DFT results

Calculations on In2H2I3Br (Fmm2, #42) with PBEsol yield a hole effective mass (harmonic mean over directions) of 0.344 m₀.
Calculations on SnIn2Sb (R3m, #160) with WC yield a D(E) averaged from about 0.2 eV below to about 0.2 eV above E_F of 0.462 states/eV per atom and a ⟨v_F⟩ of 7.765 10⁵ m/s.
With HSE12s, we obtain for In2GaZnAu4Ba2 (C222, #21) a D(E) averaged from about 0.2 eV below to about 0.2 eV above E_F of 0.502 states/eV per atom.
Calculations on ordered SrCuP0.5As0.5 (P-6m2, #187) with PET-OMat-S (machine-learned potential) yield a lowest optical-branch frequency at the BZ center (negative for an imaginary mode) of 81.15 cm^-1.
With SCAN+rVV10, we obtain for CdSbCl (P21/m, #11) (remark: doubtful: this method may have relaxed the cell to another structure than the given one) a hole effective mass (harmonic mean over directions) of 0.501 m₀.
Calculations on RhLaH6 (R-3m, #166) with PBEsol yield a theoretical energy gap of 1.72 eV.
With HISS, we obtain for Sn2Ir2Cd (P-3m1, #164) a lowest optical-branch frequency at the BZ center (negative for an imaginary mode) of 82.79 cm^-1.
Calculations on Zn4Cu3Au (P4/mmm, #123) with HSE06 yield a D(E) averaged from about 0.2 eV below to about 0.2 eV above E_F of 0.211 states/eV per atom.
Calculations on BAlIn2N3P (Amm2, #38) with AM05 yield an E_form of -0.34 eV atom⁻¹.
With PBEsol, we obtain for SnMnAg2S4 (I-42m, #121) a volume per atom of 18.9 Å3/atom.
Calculations on Si2CN4 (Aea2) (+0.75% shear strain between [001] and [100]) with r2SCAN yield an energy relative to the unstrained structure of 0.206 meV atom⁻¹ and a shear stress of 0.666 GPa.
Calculations on Pt2Mo (I4/mmm, #139) (at the lattice parameters of TaPt2) with PBEsol yield a D(E) averaged from about 0.2 eV below to about 0.2 eV above E_F of 0.816 states/eV per atom and a ⟨v_F⟩ of 2.161 10⁵ m/s.
Calculations on ordered Sn0.5Ge3.5C (I-4m2, #119) ((100)-plane biaxial strain: -1%) with HSE06 (remark: doubtful: the cells may differ in a second way, such as a distortion that only some of them made, so their differences needn't come from the stated change) yield an energy relative to the unstrained structure of -0.978 meV atom⁻¹ and a mean in-plane normal stress in the tension-positive convention of -0.390 GPa.
Calculations on Al3Ga3P4As2 (P3m1, #156) with HSE06 (remark: doubtful: it includes the strain energy of another functional's geometry) yield an E_form of -0.58 eV atom⁻¹.
Calculations on Cd2PbRb2Se4 (C2/m, #12) (+2% axial strain in the [010] direction) with PET-OMat-S+D3(BJ) (machine-learned potential) yield a volume per atom of 31.0 Å3/atom.
Calculations on RuHf3 (Immm, #71) with SevenNet-l3i5 (machine-learned potential) yield a lowest optical-branch frequency at the BZ center (negative for an imaginary mode) of 45.89 cm^-1.
With r2SCAN, we obtain for Al2GaP3 (Imm2, #44) (under an applied pressure of 2 GPa) (remark: without LO-TO splitting) a highest phonon wavenumber at q = 0 (without LO–TO splitting) of 460 cm^-1.
With MACE-MPA-0+D3(BJ) (machine-learned potential), we obtain for TaS2IBr (P-1) a volume per atom of 25.1 Å3/atom.
With HSE06, we obtain for SnZn2Cs2Te4 (C2/m, #12) a volume per atom of 36.6 Å3/atom.
With r2SCAN, we obtain for ordered In0.8Ga0.2As0.8Sb0.2 (I-4m2, #119) ((001)-plane biaxial strain: +0.75%) a volume per atom of 28.8 Å3/atom.
Calculations on NaCdIrH6 (F-43m) with HISS+SOC yield a volume per atom of 9.3 Å3/atom.
With PBEsol+D3, we obtain for Zn3BeTeS3 (Cm, #8) (remark: doubtful: it includes the strain energy of another functional's geometry) an energy relative to the composition-weighted average of BeZn3Te4 and BeZn3S4 in their I-42m forms of 42.54 meV atom⁻¹.
Calculations on NbMoVS6 (Cm, #8) (+2% equibiaxial strain in (001), other strain components zero) with r2SCAN+D3(BJ) yield a mean nearest-neighbor separation of 2.388 Å, a smallest first-neighbour distance of niobium of 2.451 Å and a longest Nb bond length in the first coordination shell of 2.479 Å.
Calculations on GaCl (Cmcm, #63) (+0.8% axial strain in the [001] direction) with rVV10 yield an average strain perpendicular to the loading direction of -0.476 %.